Calculated properties

formula; symmetry; theory; result
MgScInI6; P312; r2SCAN+rVV10; V/N 39.2 Å^3/atom
NbCoAl2; P4/mmm; DFT (r2SCAN); "average partial charge on niobium by Bader partitioning 0.06 e; average partial charge on cobalt by Bader partitioning -2.41 e; average partial charge on aluminum by Bader partitioning 1.17 e"
TiV4S8; P63/mmc; DFT (r2SCAN); "average partial charge on titanium by Bader partitioning 1.75 e; average partial charge on vanadium by Bader partitioning 1.42 e; average partial charge on sulfur by Bader partitioning -0.93 e"
KIn4; I4/mmm; DFT (r2SCAN); "interband part of Im ε(ω) at a photon energy of 0.5 eV 46; interband part of Im ε(ω) at a photon energy of 0.75 eV 19; interband part of Im ε(ω) at a photon energy of 1 eV 9.9; interband part of Im ε(ω) at a photon energy of 1.25 eV 30; interband part of Im ε(ω) at a photon energy of 1.5 eV 19; interband part of Im ε(ω) at a photon energy of 2 eV 25"